Calculated properties

With rev-vdW-DF2, we obtain for CH3C(CH2)CH3(ads) on Mo(110) a shortest interfacial C–Mo bond, adsorbate C to surface Mo of 2.22 angstrom, a shortest interfacial H–Mo bond, adsorbate H to surface Mo of 2.07 angstrom, an adsorbate C–H bond length of 1.15 angstrom and a longest carbon-carbon bond length in the adsorbate of 1.52 angstrom.